DFT results

Sb2OCl8 [P-1] | r2SCAN+D4 | magnetic moment 0.00 μB/atom
TlGdSe₂ [R3̄m] | r2SCAN+rVV10 | magnetic moment 0.00 μB/atom
CaFe₂B₂ [I4/mmm] | GGA-PBE | magnetic moment 0.34 μB/atom
Rb2KCdCl5 [Pmm2] | r2SCAN+rVV10 | magnetic moment 0.00 μB/atom
RbRh₂Ge₂ [I4/mmm] | r²SCAN | magnetic moment 0.00 μB/atom
Co₃MnO₆ [R3] | r2SCAN+U | magnetic moment 0.00 μB/atom
Cs2CdTe4 [I-42d] | r2SCAN+rVV10 | magnetic moment 0.00 μB/atom
CN₂S₂F₂ [Fmm2] | r2SCAN+D4 | magnetic moment 0.00 μB/atom
Ba2SbCl [Pnma] | r2SCAN+rVV10 | magnetic moment 0.00 μB/atom
NaMgAs [R-3m] | rev-vdW-DF2 | magnetic moment 0.00 μB/atom
SrCd₃O₄ [Pm3̄m] | HSE | magnetic moment 0.00 μB/atom
ordered Ba₀.₅Ca₀.₅CO₃ [R3] | HSE | magnetic moment 0.00 μB/atom
KCuHgS₂ [I4̄m2] | r²SCAN | magnetic moment 0.00 μB/atom
LuYBr6 [R-3] | r2SCAN+rVV10 | magnetic moment 0.00 μB/atom
Ag₃Cu₃Mn₂O₁₀ [P1̄] | r2SCAN+U | magnetic moment 0.00 μB/atom
RaThBr6 [C2/c] | r²SCAN | magnetic moment 0.00 μB/atom